Computed values

r2SCAN predicts that Y₂Pd₃Ga₉ intermetallic (C2/c) has an unscreened plasma frequency of 2.73 eV, a Fermi-surface rms average of vF of 3.46 ×10⁵ m/s, a ρ·λ of 24.9 ×10⁻¹⁶ Ω m², a minimum plasma frequency of 2.66 eV, a Drude plasma energy (maximum over directions) of 2.82 eV and a ρλ product along the best axis of 24.2 ×10⁻¹⁶ Ω m².
r2SCAN gives Y₂AsO (Pmmn) an unscreened plasma frequency of 2.23 eV, a Fermi-surface rms average of vF of 3.50 ×10⁵ m/s, a ρ·λ of 36.4 ×10⁻¹⁶ Ω m², a minimum plasma frequency of 0.26 eV, a Drude plasma energy (maximum over directions) of 3.25 eV and a ρλ product along the best axis of 16.8 ×10⁻¹⁶ Ω m².
r2SCAN gives Fe₂Rh₃Cu intermetallic (P3̄m1) an unscreened plasma frequency of 4.91 eV, a Fermi-surface rms average of vF of 4.25 ×10⁵ m/s, a ρ·λ of 13.1 ×10⁻¹⁶ Ω m², a minimum plasma frequency of 4.89 eV, a Drude plasma energy (maximum over directions) of 4.91 eV and a ρλ product along the best axis of 12.3 ×10⁻¹⁶ Ω m².
r2SCAN predicts that the molybdenum iron phosphide Mo₂Fe₆P₃ (Pmmn) has an unscreened plasma frequency of 2.08 eV, a Fermi-surface rms average of vF of 1.86 ×10⁵ m/s, a ρ·λ of 23.9 ×10⁻¹⁶ Ω m², a minimum plasma frequency of 1.80 eV, a Drude plasma energy (maximum over directions) of 2.39 eV and a ρλ product along the best axis of 17.4 ×10⁻¹⁶ Ω m².